We ran DFT (r2SCAN) on rock-salt magnesium selenide [Fm-3m, No. 225] (ε = +2.4% along [001], all other strain components zero) and found that its strain energy per atom is 4.103 meV/atom and its uniaxial tensile stress (negative in compression) is 2.623 GPa.